First-principles data

- ZrVZn4(10-10) [P63mc, hexagonal]: DFT-r2SCAN work function 3.97 eV
- ScAl4N5 [R3m, rhombohedral]: DFT-r2SCAN shear modulus 115 GPa, Young's modulus 288 GPa